Computed values

With rev-vdW-DF2, we obtain for Cl adatom on clean Co(0001) (surface concentration 1.19E14 cm-2) a shortest bond from adsorbate Cl to surface Co of 2.33 Å.